DFT results

PBE0-D3(BJ)//ωB97X-D3(BJ) run on gas-phase dissociation ZnEt(NEtMe) → ZnEt + NEtMe (remark: not checked against measurements) finished: bond dissociation energy at 0 K = 2.79 eV
r²SCAN-D4//ωB97X-D3(BJ) run on gas-phase dissociation InCl2(NMe3) → InCl2 + NMe3 (remark: not checked against measurements) finished: bond dissociation energy at 0 K = 1.14 eV
CCSD(T)//ωB97X-D3(BJ) run on the gas-phase dissociation AlF3(C2H4) → AlF3 + C2H4 (remark: not checked against measurements) finished: bond dissociation energy at 0 K = 0.65 eV
ωB97M-V//ωB97X-D3(BJ) run on H atom loss from gaseous WHCl₃ to form WCl₃ (remark: not checked against measurements) finished: bond dissociation energy at 0 K = 2.82 eV
CCSD(T)//ωB97X-D3(BJ) run on gas-phase dissociation SiBr(OMe) → SiBr + OCH3 (remark: not checked against measurements) finished: bond dissociation energy at 0 K = 4.78 eV
r²SCAN-D4//ωB97X-D3(BJ) run on the gas-phase dissociation SiH2(iPr) → SiH(iPr) + H (remark: not checked against measurements) finished: bond dissociation energy at 0 K = 3.06 eV
CCSD(T)//ωB97X-D3(BJ) run on gas-phase dissociation Te(tBu)2 → Te(tBu) + tBu (remark: not checked against measurements) finished: bond dissociation energy at 0 K = 1.99 eV
CCSD(T)//ωB97X-D3(BJ) run on the gas-phase dissociation SiF2I2 → SiFI2 + F (remark: not checked against measurements) finished: bond dissociation energy at 0 K = 6.49 eV
CCSD(T)//ωB97X-D3(BJ) run on the gas-phase dissociation SnH2F → SnH2 + F (remark: not checked against measurements) finished: bond dissociation energy at 0 K = 3.85 eV
B2GP-PLYP-D3(BJ)//ωB97X-D3(BJ) run on Br atom loss from gaseous TeBr(NH₂) to form Te(NH₂) (remark: not checked against measurements) finished: bond dissociation energy at 0 K = 2.25 eV
r²SCAN-D4//ωB97X-D3(BJ) run on dissociation of gaseous HfF(OH)₃ into HfF(OH)₂ and OH (remark: not checked against measurements) finished: bond dissociation energy at 0 K = 5.55 eV
r²SCAN-D4//ωB97X-D3(BJ) run on dissociation of gaseous Ru(CO)₄(N₂) into Ru(CO)₄ and N₂ (remark: not checked against measurements) finished: bond dissociation energy at 0 K = 0.44 eV